First-principles data

crystal & symmetry & system & method & remark & result \\
\hline
Y2S2Se & P-3m1 & - & PBE+D3(BJ) & - & hole effective mass m$_h$* harmonically averaged over directions 1.360 m0 \\
Sc$_2$Ge$_2$Te$_5$ & #164 & - & LDA (VWN) & - & hole effective mass m$_h$* harmonically averaged over directions 0.736 m0 \\
MgGeO2 & C2/m & at 5 GPa & rev-vdW-DF2 & - & hole effective mass m$_h$* harmonically averaged over directions 0.631 m0 \\
SnSiC$_2$ & #156 & -1.2% equibiaxial strain in (0001) & PBE & - & hole effective mass m$_h$* harmonically averaged over directions 0.471 m0; E$_{strain}$ 5.378 meV per atom; mean in-plane stress σ$_∥$ (positive = tensile) -5.048 GPa \\
InGa$_4$N$_5$ & #160 & +1.5% equibiaxial strain in (0001) & LDA & - & hole effective mass m$_h$* harmonically averaged over directions 0.425 m0; E$_{strain}$ 6.273 meV per atom; mean in-plane stress σ$_∥$ (positive = tensile) 5.706 GPa \\
SnHfO$_2$S & #123 & - & r2SCAN & - & hole effective mass m$_h$* harmonically averaged over directions 0.132 m0 \\
MgHgZnTe$_3$ & #44 & -2% uniaxial strain parallel to [010] & PBEsol+U & - & hole effective mass m$_h$* harmonically averaged over directions 0.177 m0 \\
Sn2Pb3SeTe4 & Cm & - & PBE & doubtful: the gap is so narrow that the bands may be inverted & hole effective mass m$_h$* harmonically averaged over directions 0.105 m0 \\
MoSSe & - & sheet, -1.5% uniaxial strain in its plane, at right angles to a shortest lattice vector & PBE & - & hole effective mass m$_h$* harmonically averaged over directions 0.682 m0; E$_{strain}$ 2.569 meV per atom; in-plane uniaxial stress (+ tensile, − compressive) -1.775 N/m \\
Sr$_2$TiSnO$_6$ & #83 & - & rev-vdW-DF2 & - & hole effective mass m$_h$* harmonically averaged over directions 1.135 m0 \\
ZrSn$_3$S$_8$ & #166 & - & PBEsol & - & hole effective mass m$_h$* harmonically averaged over directions 0.959 m0 \\
orthorhombic BaBr2 & Pnma & - & PBE & doubtful & hole effective mass m$_h$* harmonically averaged over directions 0.902 m0 \\